First-principles data

Within DFT (r2SCAN), an O atom (bonded to 1 In, 1 Ga and 1 Zn; 3.91 Å from the defect) (the higher in coupling of 2 such) at an O vacancy (charge +2; the missing O was bonded to 2 In and 1 Zn; nearest metals In at 2.2 Å, Zn at 2.5 Å, Ga at 2.9 Å, In at 3.4 Å and Zn at 3.5 Å) in amorphous InGaZnO4 (cooled at 3 K/ps) (remark: such values missed their lab check; a learned potential made the glass) is found to have a nuclear quadrupole coupling constant C_Q of ¹⁷O of 4.96 MHz and an EFG tensor asymmetry of 0.34.